DFT results

Q: What does r²SCAN give for Na3ReH6 (Fm-3m)?
A: The mean atomic volume is 12 Å^3/atom.

Task: estimate the SOGGA11 result for Ti4AuC2As (P-6m2) (+1.5% uniaxial strain along [11-20]).
Answer: near-Fermi-level density of states (DOS, window half-width ≈ 0.2 eV) 0.750 states/eV per atom, ΔE vs. the undeformed cell 1.385 meV/atom and uniaxial stress σ (positive in tension) 2.274 GPa